{"formula": "tetragonal CaPdAgSi2", "sg": "I-4m2", "case": "(100)-oriented surface, 10.5 Å slab", "xc": "DFT (PBEsol)", "E_vac − EF [eV]": 4.17}
{"formula": "rhombohedral Ga2Al3", "sg": "R-3m", "case": "neutral Al monovacancy (next to 6 Al and 6 Ga), supercell size: 65 atoms, chemical potential limit: Al-rich", "xc": "HSE06 hybrid DFT", "remark": "doubtful: it includes the strain energy of another functional's geometry", "energy of formation [eV]": 0.12}
{"formula": "cubic double perovskite Sr2AlTaO6", "case": "Cr replacing Al, 1/4 substitution", "xc": "HSE06 hybrid DFT", "computed widest band gap in the vicinity of the Fermi level [eV]": 4.388, "computed highest occupied to lowest unoccupied eigenvalue gap [eV]": 4.388, "total spin magnetic moment of the cell [μB]": 3, "maximum spin magnetic moment on a single atom [μB]": 2.780}
{"formula": "BaSi2", "sg": "P4332", "case": "(001) surface, 11.7 Å film", "xc": "HSE06 hybrid DFT", "valence band maximum below the vacuum level [eV]": 2.97}
{"formula": "Cu4Zn8Sn", "sg": "C2/m", "xc": "r2SCAN meta-GGA", "average DOS within approximately ±0.4 eV of the Fermi level [states/eV per atom]": 0.285}
{"formula": "monoclinic NbTi5C6", "sg": "P2/m", "case": "neutral C monovacancy (site 1 of 4), 24-atom simulation cell", "xc": "r2SCAN meta-GGA", "average DOS within approximately ±0.4 eV of the Fermi level [states/eV per atom]": 0.263}
{"formula": "orthorhombic Pt3Ni", "sg": "Pmmm", "case": "(110)-oriented surface, 6.6 Å slab", "xc": "r2SCAN meta-GGA", "net magnetic moment μ [μ_B/atom]": 0.59}
{"formula": "orthorhombic NbW2MoS8", "sg": "Imm2", "case": "neutral Mo on the W site, 24-atom simulation cell", "xc": "TM", "average DOS within approximately ±0.4 eV of the Fermi level [states/eV per atom]": 0.288}
{"formula": "tetragonal Nb5Ru3", "sg": "P4/mmm", "case": "(110)-oriented surface, 4.5 Å slab", "xc": "DFT (PBEsol)", "E_vac − EF [eV]": 4.32}
{"formula": "trigonal RaCoO6At", "sg": "P312", "case": "neutral interstitial At, 27-atom simulation cell", "xc": "r2SCAN-L", "remark": "doubtful: the moment doesn't fit the electron count, so bands are partly filled on this k-mesh", "computed widest band gap in the vicinity of the Fermi level [eV]": 0.224, "computed highest occupied to lowest unoccupied eigenvalue gap [eV]": 0.000}
{"formula": "rhombohedral CdZn4S2Se3", "sg": "R3m", "case": "(11-20)-oriented surface, 4.0 Å slab", "xc": "DFT (PBEsol)", "valence band maximum below the vacuum level [eV]": 5.89}
{"formula": "tetragonal TaP", "sg": "I41md", "case": "neutral interstitial N, supercell size: 36 atoms, chemical potential limit: P-rich", "xc": "r2SCAN+D3(BJ)-ATM+SOC", "remark": "doubtful: it includes the strain energy of another functional's geometry", "energy of formation [eV]": 1.49}